Computed values

Compound & Symmetry & Case & Functional & Remark & Result \\
\hline
indium gallium oxide (amorphous, 1 In per 1 Ga) & - & O atom (bonded to 1 In and 2 Ga; 2.70 Å from the defect) at interstitial H (charge -1; as H on metal; nearest metals Ga at 1.8 Å, In at 2.0 Å, In at 2.7 Å, In at 3.1 Å and In at 3.4 Å) & r2SCAN & not checked against measurements; a learned potential made the glass; usually not the lowest form at this charge; includes a lasting rearrangement of the glass; without the cell's charged background, about 0.2 eV higher per unit of positive charge; with the core hole its sign may differ & initial-state O 1s binding-energy shift (relative to its element's mean in the defect-free film) 0.10 eV; initial-state O 1s binding-energy shift (relative to the same atom without the defect) -0.06 eV \\
amorphous In-Ga-Zn-O (In:Ga:Zn = 5:1:3) & - & O atom (bonded to 2 In and 2 Zn; 3.59 Å from the defect) at interstitial H (charge +1; as a hydroxyl; nearest metals Zn at 2.3 Å, Zn at 2.6 Å, In at 2.6 Å, In at 2.6 Å and Ga at 2.8 Å) & HSE06 on r2SCAN geometries & such values missed their lab check; a learned potential made the glass & quadrupole coupling C_Q of ¹⁷O -2.32 MHz \\
SbClBr + Br⁺ + 2e⁻ channel in the electron ionization of gas-phase SbClBr$_2$ & - & - & CCSD(T)//ωB97X-D3(BJ) & not checked against measurements & thermochemical threshold energy at 0 K 14.41 eV \\
a free-standing (11-20) film of 10 cation layers cut from wurtzite (P63mc) AlN & - & at -2% biaxial strain, bare & PBEsol on r2SCAN+rVV10 geometries & not checked against measurements & surface energy (mean of both faces, relative to the equally strained crystal) 2.55 J/m²; energy relative to the bulk wurtzite (P63mc) phase without strain 436.0 meV per cation; energy of the equally strained crystal that it was cut from relative to the bulk wurtzite (P63mc) phase without strain 27.8 meV per cation; magnitude of the difference between its faces' vacuum levels 0.00 eV \\
monoclinic HfO2 & P21/c & Nb on Hf's site next to a vacancy of O, on the O site with 4 Hf neighbours at a mean 2.20 Å, net spin 0 μB at charge +1 and 1 μB at charge 0 & HSE06 & such energies were too low in their lab check & vertical emission energy if radiative (electron capture at charge +1) 1.01 eV; vertical photoionization energy (electron release from charge 0) 2.67 eV \\
bare Ru(0001) surface & - & reaction MoO2Cl2 → MoOCl2* + O* at a full inhibitor layer of trimethoxy(propyl)silane (bound by Si(nPr)(OMe)3 → SiC6H15O3* + ½ H2; 1.9 per nm²), 10 Pa gas pressure, 1.57 nm² cell & transition-state theory on optB88-vdW//r2SCAN+rVV10 & not checked against measurements; from a constrained structure, not a true saddle; the adsorbed precursor is ionized, so this holds only at about one per cell; the inhibitors move aside, over an unknown barrier; the top may be a constrained point on the way into the layer; with estimated vibrations & log10 of the rate constant of the reaction from the adsorbed state in s⁻¹ (400 °C) 9.7; log10 of the forward rate per site in s⁻¹, ignoring the reverse reaction (400 °C) 3.8 \\
single rhodium adatom on the silicon (100)-(2×1) surface with one chlorine atom bonded to every dimer atom & - & - & r2SCAN+rVV10 & this method missed its lab check on barriers; the search for paths was incomplete; the adatom is metastable, as it's lower once it enters or rearranges the surface; it may sink or react before it hops; a saddle lies slightly off the traced path; it lies within the top layers, so is no ordinary adatom & hopping diffusion barrier in the easiest direction 0.624 eV; hopping diffusion barrier in the second easiest direction 1.129 eV \\
oxygen vacancy located in the (21$\bar{3}$0) 180° domain wall of wurtzite-structure ZnO & - & kinked IDB*, kink spacing 2½ cells, migrating by kink motion, charge state +2, one defect per 89 Å² of wall & r2SCAN on r2SCAN+rVV10 geometries & not checked against measurements & barrier for the same area of wall without the defect 0.486 eV \\
gas-phase dissociative ionization e⁻ + SiH2(SMe) → SiH(SMe) + H⁺ + 2 e⁻ & - & - & B2GP-PLYP-D3(BJ)//ωB97X-D3(BJ) & not checked against measurements & thermochemical threshold energy at 0 K 15.80 eV \\
Ca-substituted Pbca ZrO$_2$ (antipolar orthorhombic), Ca/(all cations) = 3.12%, compensating O vacancy site fraction = 1.56% & - & in-plane cell vectors of the polar phase's (001) plane scaled by +2% biaxial strain, own orientation of lowest energy, one special quasi-random Zr$_{31}$CaO$_{63}$ cell & HSE06 on r2SCAN+rVV10 geometries & not checked against measurements & energy relative to the polar Pca21 film -14.0 meV per formula unit \\
SiHCH3* dissociation into SiCH3* and H* on the Si-terminated C49-TiSi2(021) surface (a < c < b) & - & - & rev-vdW-DF2 & this method missed its lab check & activation barrier from the adsorbed reactant 0.24 eV \\
amorphous In-Ga-Zn-O (In:Ga:Zn = 3:1:2) & - & O atom (neighbours Zn at 1.92 Å (which has 4 O), Zn at 1.92 Å (4 O), In at 2.13 Å (6 O); 2.59 Å from the defect) with the most spin in its sphere at interstitial H (charge 0; as H on metal; nearest metals Zn at 1.7 Å, Zn at 1.8 Å, Zn at 3.0 Å, In at 3.6 Å and In at 3.7 Å) & r2SCAN & a learned potential made the glass; the structure isn't a minimum in HSE06; this form is never the stable one in HSE06 & net s spin on the atom (in its PAW sphere) 0.004 electrons; net p spin on the atom (in its PAW sphere) 0.171 electrons \\
reaction of the OH⁻ anion with B(OH)$_2$–NHSiH$_3$ (model compound for SiBN) that cleaves the B–N linkage in water & - & 3 extra explicit H2O, [etchant] = 1 M, associative pathway & LC-ωPBE-D3(BJ)/SMD//B3LYP-D4 & this method missed its lab check & Gibbs energy barrier at 25 °C (largest rise from the reactants or any minimum reached first) 60.8 kJ/mol; log10 of the Eyring rate per bond in s⁻¹ (25 °C, 1 mol/L of etchant) 2.1 \\
Ni_ad on free-standing ML GaS & - & - & rev-vdW-DF2 & not checked against measurements & binding energy of the free neutral atom to the sheet (positive if bound) 3.17 eV \\
gas-phase reaction AsH2(NEt2) → AsH3 + EtN=CHMe & - & - & CCSD(T)//PBE0-D3(BJ) & not checked against measurements & reaction enthalpy at 298 K 36.2 kJ/mol \\
the gas-phase dissociative electron attachment e⁻ + SiBr(NMe2)3 → SiBr(NMe2)2⁻ + NMe2 & - & - & ωB97M-V//ωB97X-D3(BJ) & not checked against measurements & thermochemical threshold energy at 0 K 2.34 eV \\
gaseous SeCl(SH) & - & name: chloro(sulfanyl)selenium & ωB97M-V without VV10//ωB97X-D3(BJ) & - & dipole moment 1.62 D \\
an α-In2Se3-type monolayer of Ga2S3 at the transition state of uniform reversal with its dipole like the polar form's & - & the polar form is taken with its fourfold metal below and sixfold above, in an applied vertical field D/ε0, positive upward, atoms held fixed & r2SCAN+rVV10 & not checked against measurements & energy relative to its polar form at 2 V/nm 75.91 meV per 5-atom cell \\
TiSi & Pnma & O migration by the interstitial mechanism, at the highest saddle for diffusion in three dimensions, O next to 1 Si and 2 Ti & r2SCAN & rough, from a coarse k-mesh & relaxation volume 11.9 Å³ \\
orthorhombic Pca2₁ ZrO$_2$ & - & (111)-oriented film under +2% epitaxial (biaxial) strain, coherent switching in which polar and spacer layers interchange & PBEsol & not checked against measurements; another path to the same state is lower & switching barrier 78.7 meV per formula unit \\
hexagonal titanium & P6$_3$/mmc, #194 & interstitial nitrogen diffusion, along the slowest direction, in the (001) plane & RPBE + harmonic transition-state theory on rescaled r2SCAN geometries and vibrations & the same calculation in r2SCAN missed its lab check on diffusivities & log10 of the diffusivity in m²/s (100 °C) -37.1; log10 of the diffusivity in m²/s (400 °C) -23.2; log10 of the diffusivity in m²/s (800 °C) -16.7; activation energy of diffusion (Arrhenius slope at 400 °C) 2.32 eV; log10 of the diffusion prefactor D0 in m²/s (400 °C) -5.9 \\
(001) TiO$_2$/ZrO$_2$ SL (anatase) & - & alternating layers 2 and 2 cation planes thick, no external stress, P21/m structure, ideal anatase setting with a ≤ b & PBEsol on r2SCAN+rVV10 geometries & not checked against measurements & mean Born effective charge of O along a -2.88 e; mean Born effective charge of O along b -2.75 e; mean Born effective charge of O along c -2.62 e \\
twin boundary on the (30$\bar{3}$4) plane of WC-structure WC & - & - & RPBE & not checked against measurements; a lower structure may exist & grain boundary energy 3.172 J/m² \\
the reaction AlHCl2* → AlCl2* + H* on Al/Ir-terminated IrAl(110) & - & - & harmonic transition-state theory on r2SCAN+rVV10//rev-vdW-DF2 & the same calculation in rev-vdW-DF2 missed its lab check on barriers & log10 of the backward rate constant in s⁻¹ (300 °C, per site at unit coverages) 11.8; log10 of the reaction probability per collision from the gas (300 °C) 0.0 \\
orthorhombic nickel monosilicide & Pnma, #62 & substrate-free layer, 0.84 nm thick, parallel to the (001) plane, conduction along [010] at 300 K, slab of 12 atomic layers cleaved to leave Si 0.59 Å above the underlying Ni plane on each face, ordered array of 5.9 N adatoms per nm² on the upper face & r2SCAN & not checked against measurements; for the clean film: a slightly lower magnetic state may exist & ratio to the clean film's ballistic conductance (along the same crystal direction) 1.06 \\
amorphous In-Ga-Zn-O (In:Ga:Zn = 3:1:1) & - & O atom (bonded to 3 In at 2.06 to 2.19 Å), undefected host, quenched structure no. 2 & LAK on r2SCAN geometries & such values missed their lab check; a learned potential made the glass & quadrupole coupling C_Q of ¹⁷O 4.96 MHz \\
the gas-phase dissociation SnOF⁺ → SnO + F⁺ & - & - & ωB97M-V//ωB97X-D3(BJ) & not checked against measurements; unsure, as CCSD(T) disagrees; a ground state's spin is unsure & dissociation energy at 0 K 10.32 eV \\
bare Mo(110) surface & - & reaction Mo(CO)6 → Mo(CO)5* + CO* at a full inhibitor layer of hexafluoroacetylacetone (enol) (bound by Hhfac → C5HO2F6* + ½ H2; 2.6 per nm²), 10 Pa gas pressure, 1.54 nm² cell & transition-state theory on rev-vdW-DF2//r2SCAN+rVV10 & not checked against measurements; from a constrained structure, not a true saddle; the inhibitors move aside, over an unknown barrier; the top may be a constrained point on the way into the layer; with estimated vibrations & log10 of the net rate per site in s⁻¹, ignoring competing reactions (150 °C) -45.9; log10 of the net rate per site in s⁻¹, ignoring competing reactions (250 °C) -37.5; log10 of the net rate per site in s⁻¹, ignoring competing reactions (350 °C) -31.7 \\
zb-GaN:Zn,Hf with Zn on 12.5% and Hf on 12.5% of cation sites & - & relaxed lattice parameters and positions (zero stress), one Ga$_{36}$Zn$_6$Hf$_6$N$_{48}$ SQS, no configurational averaging & r2SCAN & not checked against measurements & energy relative to the wurtzite phase 2.5 meV per formula unit \\
reaction H2* + Cl* → HCl* + H* on Ir(111) precovered with 5.8 I per nm² & - & slab cell with a surface area of 1.03 nm² & r2SCAN+rVV10//rev-vdW-DF2 & the same calculation in rev-vdW-DF2 missed its lab check on clean surfaces' barriers & reverse activation barrier from the separately adsorbed products 0.62 eV \\
gaseous SiMe2(OSiMe3) & - & name: dimethyl(trimethylsiloxo)silicon & CCSD(T)//ωB97X-D3(BJ) & not checked against measurements & vertical ionization energy 7.11 eV; adiabatic ionization energy 5.80 eV; vertical electron affinity 0.40 eV; adiabatic electron affinity 1.12 eV; anion vertical detachment energy 1.79 eV \\
low-density amorphous InGaZnO$_4$ (5.24 g/cm³) & - & O atom (bonded to 2 In, 1 Ga and 1 Zn at 1.90 to 2.26 Å), undefected host, quenched structure no. 5 & LAK on r2SCAN geometries & such values missed their lab check; a learned potential made the glass & quadrupole coupling C_Q of ¹⁷O -1.99 MHz \\